Simulation summary

crystal; space group; experimental value; theory; result
Ba3As2S6; R3c; -; r2SCAN; "energy separation to the next conduction band at the CBM 0.27 eV; closest approach in energy of the top valence band to the next lower band around the VBM 0.12 eV; lowest hole effective mass in any crystal direction 1.29 m0; highest hole effective mass in any crystal direction 3.54 m0; energy separation between the VBM and the opposite-spin valence band edge 0.00 eV; vertical energy spacing from the valence band edge to the next band below 0.38 eV"
GaAsO4 (gallium(III) arsenate); P21/c; -; r2SCAN+rVV10; "energy separation to the next conduction band at the CBM 4.10 eV; closest approach in energy of the top valence band to the next lower band around the VBM 0.55 eV; lowest hole effective mass in any crystal direction 1.27 m0; highest hole effective mass in any crystal direction 2.09 m0; energy separation between the VBM and the opposite-spin valence band edge 0.00 eV; vertical energy spacing from the valence band edge to the next band below 0.65 eV"
AlBeMgCuS4; P21/c; -; r2SCAN; "energy separation to the next conduction band at the CBM 0.21 eV; closest approach in energy of the top valence band to the next lower band around the VBM 0.00 eV; lowest hole effective mass in any crystal direction 1.14 m0; highest hole effective mass in any crystal direction 16.09 m0; energy separation between the VBM and the opposite-spin valence band edge 0.00 eV; vertical energy spacing from the valence band edge to the next band below 0.03 eV"
SbO5SF; P21/c; -; r2SCAN+rVV10; "energy separation to the next conduction band at the CBM 1.20 eV; closest approach in energy of the top valence band to the next lower band around the VBM 0.00 eV; lowest hole effective mass in any crystal direction 1.89 m0; highest hole effective mass in any crystal direction 44.57 m0; energy separation between the VBM and the opposite-spin valence band edge 0.00 eV; vertical energy spacing from the valence band edge to the next band below 0.01 eV"
Y2AuAlO5 (yttrium gold aluminum oxide); P-6m2; -; r2SCAN; "energy separation to the next conduction band at the CBM 1.34 eV; closest approach in energy of the top valence band to the next lower band around the VBM 0.61 eV; lowest hole effective mass in any crystal direction 0.80 m0; energy separation between the VBM and the opposite-spin valence band edge 0.00 eV; vertical energy spacing from the valence band edge to the next band below 0.80 eV"
RbKNa2Bi2Si2O7(CO3)2; P2; -; r2SCAN+rVV10; "energy separation to the next conduction band at the CBM 0.40 eV; closest approach in energy of the top valence band to the next lower band around the VBM 0.04 eV; lowest hole effective mass in any crystal direction 1.65 m0; energy separation between the VBM and the opposite-spin valence band edge 0.00 eV; vertical energy spacing from the valence band edge to the next band below 0.05 eV"
InBrCl2; C2/c; -; r2SCAN+rVV10; "energy separation to the next conduction band at the CBM 0.26 eV; closest approach in energy of the top valence band to the next lower band around the VBM 0.00 eV; lowest hole effective mass in any crystal direction 2.24 m0; highest hole effective mass in any crystal direction 11.13 m0; energy separation between the VBM and the opposite-spin valence band edge 0.00 eV; vertical energy spacing from the valence band edge to the next band below 0.03 eV"
SiC (carborundum); P21; SiC (4H, P63mc): hole mass 1 m_e (density-of-states); r2SCAN; "energy separation to the next conduction band at the CBM 0.55 eV; closest approach in energy of the top valence band to the next lower band around the VBM 0.10 eV; lowest hole effective mass in any crystal direction 0.35 m0; highest hole effective mass in any crystal direction 2.81 m0; energy separation between the VBM and the opposite-spin valence band edge 0.00 eV; vertical energy spacing from the valence band edge to the next band below 0.18 eV"